First-principles data

ordered Mg0.625Hg0.375 (P63/mcm, no. 193), neutral Mg monovacancy (8-fold site), 32-atom supercell, Hg-rich conditions; DFT-PBE (remark: doubtful); energy of formation 0.52 eV
Na2O (Fm-3m, no. 225), neutral O monovacancy, 48-atom supercell, O-rich conditions; DFT-r2SCAN (remark: doubtful); energy of formation 5.33 eV
TiSnSe4 (P3m1, no. 156), neutral Se on the Sn site, 24-atom supercell, referenced to the pure elements; SevenNet-0+D3(BJ) (machine-learned potential); energy of formation 1.62 eV
GaAl4Sb5 (Cm), neutral Sb vacancy (next to 3 Al and 1 Ga), 50-atom cell, from the pure elements; r²SCAN+D3(BJ) (remark: doubtful: it includes the strain energy of another functional's geometry); energy of formation 4.07 eV
ordered In0.8Ga0.2P0.6As0.4 (Cm, no. 8), neutral P on the As site (site 2 of 2), 30-atom supercell, referenced to the pure elements; PBE+D4 (remark: doubtful: it includes the strain energy of another functional's geometry); energy of formation -0.10 eV
orthorhombic LaTaO4, neutral H interstitial, 24-atom supercell, referenced to the pure elements; DFT-r2SCAN (remark: doubtful: it includes the strain energy of another functional's geometry); energy of formation 1.62 eV
Mg4P2Se (P4/mmm, no. 123), neutral Mg monovacancy (next to 2 P and 2 Se), 28-atom supercell, referenced to the pure elements; PBE+D3(BJ) (remark: doubtful: it includes the strain energy of another functional's geometry); energy of formation 2.34 eV
CdTiPAs (R3m, no. 160), neutral Ti monovacancy, +1% biaxial epitaxial strain on (0001) (ordered-phase indexing), 32-atom simulation cell, elemental phases as reference; LAK (remark: doubtful: it includes the strain energy of another functional's geometry); energy of formation 2.63 eV